Calculated properties

amorphous Sn58Al31Ga11 oxide was studied in r²SCAN+rVV10 (remark: a learned potential made the glass), where its dens. equals 5.669 g/cm³, its Young's modulus (Y) equals 150 GPa, its average cation coordination number equals 5.43, its average bond length equals 1.983 Å and its formation energy per atom equals -2.18 eV atom⁻¹.
amorphous Zr0.83Sc0.17O1.92 was studied in r²SCAN+rVV10 (remark: a learned potential made the glass), where its dens. equals 5.238 g/cm³, its Young's modulus (Y) equals 141 GPa, its average cation coordination number equals 6.42, its average bond length equals 2.127 Å and its formation energy per atom equals -3.68 eV atom⁻¹.
amorphous aluminum silicon boron oxynitride (Si/(Al+Si+B) = 0.18, B/(Al+Si+B) = 0.08, N/(N+O) = 0.34) was studied in r²SCAN+rVV10 (remark: a learned potential made the glass), where its dens. equals 2.960 g/cm³, its Young's modulus (Y) equals 165 GPa, its average cation coordination number equals 4.17, its average bond length equals 1.787 Å and its formation energy per atom equals -2.41 eV atom⁻¹.
Within r²SCAN+rVV10, amorphous Te0.49Sb0.4Ge0.11 (remark: a learned potential made the glass) is found to have a dens. of 5.861 g/cm³, a Young's modulus (Y) of 23.3 GPa, a mean number of nearest neighbours of 2.82, an average bond length of 2.856 Å and a formation energy per atom of 0.0339 eV atom⁻¹.